Computed values

Task: estimate the PET-OMAD-S (machine-learned potential) result for orthorhombic NbV3C3Si (space group Immm, orthorhombic).
Answer: V/N 11 Å^3/atom

Task: estimate the EAM (force field) result for PdAg3 (space group I4/mmm) (-1.5% uniaxial strain along [001]).
Answer: total energy per atom referenced to zero strain 0.625 meV atom⁻¹ and uniaxial stress (tension positive) -0.807 GPa

Task: estimate the PBE0@PBE result for trigonal Zn2Cd2S3Se (space group P3m1, trigonal) (+3% biaxial strain in the (0001) plane).
Answer: theoretical minimum direct energy gap 2.918 eV

Task: estimate the Stillinger-Weber (force field) result for tetragonal ordered ZnS0.5Se0.5 (space group P-4m2, tetragonal) (+1.5% biaxial strain in the (100) plane).
Answer: total energy per atom referenced to zero strain 3.799 meV atom⁻¹ and average in-plane stress (tensile positive) 1.869 GPa

Task: estimate the DFT (LDA) result for monoclinic Cu3BeO4 (space group Cm, monoclinic) (remark: doubtful).
Answer: V/N 9 Å^3/atom

Q: What does PET-OMAD-S (machine-learned potential) give for rhombohedral ordered RuGe0.25Si0.75 (space group R3, rhombohedral) (+2% biaxial strain in the (0001) plane)?
A: The lowest zone-centre optic mode frequency (negative when imaginary) is 128.1 1/cm.

Task: estimate the DFT-PBEsol result for HfZr2Nb2N5 (space group Immm) (+3% biaxial strain in the (001) plane).
Answer: lattice constant a 3.242 Å, length of lattice vector b 4.611 Å, unit cell dimension c 15.49 Å, crystallographic density Dx 8.848 g/cc, average nearest-neighbour interatomic distance 2.226 Å and minimum first-shell coordination distance d_min of Nb 2.199 Å

Task: estimate the MACE-MPA-0 (machine-learned potential) result for monoclinic PtTa3Si4 (space group Pm, monoclinic) (remark: doubtful: it relaxed to a cell whose proportions differ from the given one's by over 8%).
Answer: V/N 15 Å^3/atom